DFT results

| Compound | Space group | System | Theory | Remark | Frequency below which phonons contribute 50% of κ_L [THz] | Phonon mean free path at 50% cumulative thermal conductivity [nm] |
|---|---|---|---|---|---|---|
| cubic diamond (carbon) | - | substitutional Br (BrC), charge +1, no free-carrier scattering, 1e20 defects/cm³, 300 K, relaxation-time approximation | HSE06 (partly with r²SCAN force constants) + T-matrix and Boltzmann transport | the same calculation in r2SCAN missed its lab check on dopants that give free carriers; from a small supercell, whose images affect the defect strongly; the force constants are rough | 5.0 | 570 |
| 4H-silicon carbide | P63mc | Pt substitutional on C (PtC), 4H polytype, quasi-cubic (k) C site, charge +2, no free-carrier scattering, 1e20 defects/cm³, 300 K, relaxation-time approximation | HSE06 (partly with r²SCAN force constants) + T-matrix and Boltzmann transport | the same calculation in r2SCAN missed its lab check on dopants that give free carriers; the defect's scattering is probably a little low; from a small supercell, whose images affect the defect strongly | 5.4 | 120 |
| diamond cubic silicon | - | substitutional Te (TeSi), charge +2, no free-carrier scattering, 1e20 defects/cm³, 300 K, relaxation-time approximation | r²SCAN + T-matrix and Boltzmann transport | this method missed its lab check on dopants that give free carriers | 1.6 | 820 |
| wurtzite AlN | P63mc | P on N's site, charge +1, 1 unpaired electron, no free-carrier scattering, 1e20 defects/cm³, 300 K, relaxation-time approximation | r²SCAN + T-matrix and Boltzmann transport | this method missed its lab check on dopants that give free carriers; the defect's scattering is probably a little low; leaves out scattering by the defect's spin or reorientation | 3.5 | 150 |
| cubic gallium antimonide | - | P substitutional on Sb (PSb), neutral, 1e20 defects/cm³, 300 K, relaxation-time approximation | PBEsol (partly with r²SCAN force constants) + T-matrix and Boltzmann transport | the same calculation in r2SCAN missed its lab check; the host's gap nearly or wholly closes in this functional | 1.1 | 450 |
| indium gallium zinc oxide (ZnInGaO4) | R3m | Sc substitutional on Ga (ScGa), ordered model, neutral, 1e20 defects/cm³, 300 K, relaxation-time approximation | PBEsol (partly with r²SCAN force constants) + T-matrix and Boltzmann transport | the same calculation in r2SCAN missed its lab check; the real, disordered material conducts heat much less well | 1.7 | 170 |
| monoclinic hafnium oxide | P21/c | H substitutional on O (HO), threefold O site, charge +1, no free-carrier scattering, 1e20 defects/cm³, 300 K, relaxation-time approximation | PBEsol (partly with r²SCAN force constants) + T-matrix and Boltzmann transport | the same calculation in r2SCAN missed its lab check on dopants that give free carriers; the defect's scattering is probably a little low; the host's anharmonic force constants fit less well than usual | 2.2 | 41 |
| monoclinic gallium oxide | - | F interstitial (F_i), charge -1, no free-carrier scattering, 1e20 defects/cm³, 300 K, relaxation-time approximation | HSE06 (partly with r²SCAN force constants) + T-matrix and Boltzmann transport | the same calculation in r2SCAN missed its lab check on dopants that give free carriers; the defect's scattering is probably a little low | 2.1 | 78 |
| rock-salt magnesium oxide | - | Fe interstitial (Fe_i), charge +1, 3 unpaired electrons, no free-carrier scattering, 1e20 defects/cm³, 300 K, relaxation-time approximation | HSE06 (partly with r²SCAN force constants) + T-matrix and Boltzmann transport | the same calculation in r2SCAN missed its lab check on dopants that give free carriers; the defect's scattering is probably a little low; leaves out scattering by the defect's spin or reorientation; rough, as an atom is too loosely held to be harmonic | 6.3 | 21 |
| zinc-blende indium phosphide | F-43m | Ag substitutional on In (AgIn), charge -2, no free-carrier scattering, 1e20 defects/cm³, 300 K, relaxation-time approximation | PBEsol (partly with r²SCAN force constants) + T-matrix and Boltzmann transport | the same calculation in r2SCAN missed its lab check on dopants that give free carriers; the defect's scattering is probably a little low; the change in the bonds probably reaches beyond the atoms calculated | 1.2 | 440 |
| wurtzite beryllium oxide | P63mc | vacancy on the O sublattice, neutral, 1e20 defects/cm³, 300 K, relaxation-time approximation | HSE06 (partly with r²SCAN force constants) + T-matrix and Boltzmann transport | the same calculation in r2SCAN missed its lab check; a lower structure may have been missed; this charge state may not be the stable one | 8.3 | 67 |
| cubic boron arsenide | - | H interstitial (H_i), charge -1, no free-carrier scattering, 1e20 defects/cm³, 300 K, relaxation-time approximation | r²SCAN + T-matrix and Boltzmann transport | this method missed its lab check on dopants that give free carriers | 3.6 | 200 |
| cubic gallium phosphide | - | Na substitutional on Ga (NaGa), charge -2, no free-carrier scattering, 1e20 defects/cm³, 300 K, relaxation-time approximation | PBEsol (partly with r²SCAN force constants) + T-matrix and Boltzmann transport | the same calculation in r2SCAN missed its lab check on dopants that give free carriers; the defect's scattering is probably a little low | 1.4 | 200 |
| beta-silicon nitride | P63/m | S substitutional on N (SN), 2c (on the threefold axis) N site, charge +1, no free-carrier scattering, 1e20 defects/cm³, 300 K, relaxation-time approximation | r²SCAN + T-matrix and Boltzmann transport | this method missed its lab check on dopants that give free carriers; the defect's scattering is probably a little low; this method makes the pure crystal's conductivity far too high | 3.6 | 420 |
| zinc-blende aluminum antimonide | - | C substitutional on Sb (CSb), charge -1, no free-carrier scattering, 1e20 defects/cm³, 300 K, relaxation-time approximation | r²SCAN + T-matrix and Boltzmann transport | this method missed its lab check on dopants that give free carriers; the defect's scattering is probably a little low | 1.1 | 610 |
| zinc-blende GaAs | F-43m | interstitial H, charge +1, no free-carrier scattering, 1e20 defects/cm³, 300 K, relaxation-time approximation | HSE06 (partly with r²SCAN force constants) + T-matrix and Boltzmann transport | the same calculation in r2SCAN missed its lab check on dopants that give free carriers; the defect's scattering is probably a little low; from a small supercell, whose images affect the defect strongly; rough, as an atom is too loosely held to be harmonic | 1.9 | 120 |
| zinc-blende AlAs | F-43m | Cu on Al's site, charge -2, no free-carrier scattering, 1e20 defects/cm³, 300 K, relaxation-time approximation | HSE06 (partly with r²SCAN force constants) + T-matrix and Boltzmann transport | the same calculation in r2SCAN missed its lab check on dopants that give free carriers; the defect's scattering is probably a little low | 1.6 | 360 |
| cubic indium oxide | - | Pd substitutional on In (PdIn), S6-symmetric In site, charge +1, no free-carrier scattering, 1e20 defects/cm³, 300 K, relaxation-time approximation | HSE06 (partly with r²SCAN force constants) + T-matrix and Boltzmann transport | the same calculation in r2SCAN missed its lab check on dopants that give free carriers; the defect's scattering is probably a little low | 1.5 | 120 |
| α-Al2O3 | R-3c | interstitial Ni, charge +2, 2 unpaired electrons, no free-carrier scattering, 1e20 defects/cm³, 300 K, relaxation-time approximation | PBEsol (partly with r²SCAN force constants) + T-matrix and Boltzmann transport | the same calculation in r2SCAN missed its lab check on dopants that give free carriers; the defect's scattering is probably a little low; leaves out scattering by the defect's spin or reorientation | 3.9 | 57 |
| wurtzite gallium nitride | P63mc | Zn interstitial (Zn_i), charge +2, no free-carrier scattering, 1e20 defects/cm³, 300 K, relaxation-time approximation | r²SCAN + T-matrix and Boltzmann transport | this method missed its lab check on dopants that give free carriers; the defect's scattering is probably a little low | 1.8 | 1200 |
| BN | F-43m | interstitial H, charge +1, no free-carrier scattering, 1e20 defects/cm³, 300 K, relaxation-time approximation | r²SCAN + T-matrix and Boltzmann transport | this method missed its lab check on dopants that give free carriers; the defect's scattering is probably a little low; rough, as an atom is too loosely held to be harmonic | 7.5 | 190 |